Calculated properties

When MnCo4Pt (No. 10) is calculated with SevenNet-0 (machine-learned potential), the bulk modulus is 169 GPa.